compound & symmetry & case & functional & remark & result & experimental value \\
\hline
tetragonal intermetallic Ti5Zn4Al & P4/mmm, no. 123 & (110) face, t_film = 7.9 Å & r2SCAN & doubtful & surface energy 1.8 J/m² & - \\
Sn2GeTe4 & P-1 & neutral Te vacancy (5-fold site), 35-atom cell & HSE06 & - & density of states within about 0.4 eV of the Fermi level 0.327 states/eV per atom & - \\
orthorhombic zirconium tin selenide (ZrSnSe4) & Pmn21, no. 31 & - & rVV10 & - & density of states within about 0.4 eV of the Fermi level 0.368 states/eV per atom; shear modulus (Hill average) 12.77 GPa; Young's modulus (Hill average) 34.10 GPa; Poisson's ratio (Hill average) 0.335 & - \\
orthorhombic intermetallic Fe6Co6NiPd & Amm2, no. 38 & - & EAM (force field) & - & bulk modulus 180 GPa & - \\
trigonal HfZr3Sb2P2 & P3m1, no. 156 & neutral hafnium antisite on the antimony site (next to 3 Hf and 3 Zr), supercell size: 32 atoms & r2SCAN & - & mean outward shift of the defect site's first shell of neighbours 0.062 Å; largest shift of a host atom 0.066 Å & - \\
AgP2VS6 & - & Mg substituting for P in a sheet, 1 in 4 & r²SCAN+D3(BJ)-ATM & not the ground state; doubtful & ionization energy 6.2 eV & - \\
orthorhombic indium aluminum nitride (InAlN2) & Pmn21, no. 31 & neutral indium antisite on the aluminum site (site 2 of 2), supercell size: 32 atoms & HSE06 & - & calculated widest gap near the Fermi level 2.232 eV; calculated gap between filled and empty levels 2.232 eV & Al0.5In0.5N (alloy, wurtzite, P63mc): optical gap 2.56 eV (film, sputtered on sapphire, degenerate n-type 10^20-10^21 cm-3, Burstein-Moss shifted) \\
rhombohedral intermetallic BaPtGa2 & R-3m, no. 166 & - & HSE06 & doubtful: it includes the strain energy of another functional's geometry & formation energy -0.8 eV per atom & - \\
trigonal V4Au2CN & P-3m1, no. 164 & (10-10) face, t_film = 10.1 Å & r2SCAN & - & calculated band gap 0.0 eV & - \\
YIn2N3 & Immm & - & PET-MAD-S 1.6 (machine-learned potential) & - & shear modulus (Hill average) 93.99 GPa; Young's modulus (Hill average) 235.8 GPa; Poisson's ratio (Hill average) 0.254; longitudinal speed of sound in a polycrystal 6.158 km/s; transverse speed of sound in a polycrystal 3.535 km/s; elastic Debye temperature 493.8 K & - \\
cubic Pu4SbP3 & Pm-3m, no. 221 & - & HSE06 & - & density of states within about 0.4 eV of the Fermi level 0.841 states/eV per atom; spin polarisation near the Fermi level 94.26 %; largest spin moment on one atom 4.843 μB & - \\
Ga4NP3 & P3m1 & (11-20) surface, 5.5 Å film & HSE06 & - & calculated band gap 2.0 eV & - \\
Sr2Au3Ga6 & P-62m & (10-10) surface, 20.3 Å film & MACE-MPA-0 (machine-learned potential) & - & surface energy 0.7 J/m² & - \\
ecandrewsite (zinc metatitanate) & - & titanium-site iridium, 25% Ir-doped & HSE06 & doubtful: the cells may be in different spin or electronic states, so their differences needn't come from the stated change & calculated widest gap near the Fermi level 2.289 eV; calculated gap between filled and empty levels 0.000 eV & undoped ZnTiO3 (R-3): band gap 3.1 eV \\
monoclinic In3Ga5P7As & Cm, no. 8 & neutral phosphorus antisite on the gallium site (site 2 of 5), supercell size: 32 atoms & r2SCAN & - & mean outward shift of the defect site's first shell of neighbours -0.008 Å; largest shift of a host atom 0.229 Å & - \\
ScTi2VO6 & R3 & - & r2SCAN & doubtful: the cells may be in different spin or electronic states, so their differences needn't come from the stated change & density of states within about 0.4 eV of the Fermi level 0.456 states/eV per atom; spin polarisation near the Fermi level 62.81 % & - \\
IrNiGe2Si2 & R-3m & Bi substituting for Ge, 1 in 8 & SevenNet-0 (machine-learned potential) & doubtful: it relaxed to a cell whose proportions differ from the given one's by over 8% & substitution energy 0.6 eV & - \\
orthorhombic intermetallic Ti3Pt2Zn & Pmma, no. 51 & titanium-site hafnium (next to 4 Pt, 4 Ti and 4 Zn), sublattice concentration 1/12 & optB86b-vdW & - & density of states within about 0.4 eV of the Fermi level 0.963 states/eV per atom & - \\
tetragonal intermetallic Mg3NbIr4 & P4/mmm, no. 123 & magnesium-site tin (site 3 of 3), sublattice concentration 1/12 & r²SCAN+SOC & - & density of states within about 0.4 eV of the Fermi level 0.186 states/eV per atom & - \\
β-strontium orthosilicate & - & strontium-site rubidium (8-fold site), sublattice concentration 1/8 & r²SCAN+D3(BJ) & - & net spin moment of the cell 1 μB; largest spin moment on one atom 0.201 μB & - \\
monoclinic HgZn4Se4Te & Cm, no. 8 & - & HSE06 & - & calculated band gap 0.3 eV & - \\
tetragonal zirconium lead oxide (Zr2PbO2) & I4/mmm, no. 139 & neutral zirconium antisite on the lead site, 25-atom host supercell, chemical potentials taken from the elemental phases & r2SCAN & - & formation energy 1.5 eV & - \\
monoclinic Sr2SiF8 & C2/m, no. 12 & - & HSE06 & - & volume 14 Å³ per atom & - \\
Y2SiSe & I41/amd & (101) surface, 10.3 Å film & LDA & - & work function 3.7 eV & - \\
monoclinic Ga4Se3S & Cm, no. 8 & - & PET-MAD-S 1.6+D3(BJ) (machine-learned potential) & - & energy of mixing from GaSe and GaS in the P-6m2 structure 6.314 meV/atom & - \\
rhombohedral sodium calcium tin bromide (Na2CaSnBr6) & R3, no. 146 & sodium-site lithium (site 2 of 2), sublattice concentration 1/6 & HSE06 & - & calculated widest gap near the Fermi level 4.176 eV; calculated gap between filled and empty levels 4.176 eV & - \\
orthorhombic scandium palladium oxide (Sc3PdO) & Cmcm, no. 63 & - & r2SCAN & - & lattice constant a 3.338 Å; lattice constant b 11.57 Å; lattice constant c 8.556 Å & - \\
Ta3Ag2 & I4/mmm & (110) surface, 7.1 Å film & HISS & doubtful: it includes the strain energy of another functional's geometry & surface energy 2.1 J/m² & - \\
TaSi7C8 & Cm & neutral Ta-on-Si antisite (site 7 of 7), 32-atom cell, from the pure elements & PET-OMAD-S (machine-learned potential) & - & formation energy 2.5 eV & - \\
hexagonal zirconium titanium nitride (Zr2TiN) & P63/mmc, no. 194 & - & HISS & - & calculated band gap 0.0 eV & - \\
orthorhombic potassium copper hafnium sulfide (KCuHfS3) & Cmcm, no. 63 & hafnium-site antimony, sublattice concentration 1/6 & r2SCAN & - & lattice constant a 3.751 Å; lattice constant b 14.10 Å; lattice constant c 9.831 Å; mean distance from the doped site to its 6 nearest neighbours 2.660 Å; change in volume per atom 1.490 % & - \\
tetragonal intermetallic MgLaSn6 & P4/mmm, no. 123 & - & AM05 & - & density of states within about 0.4 eV of the Fermi level 0.467 states/eV per atom & - \\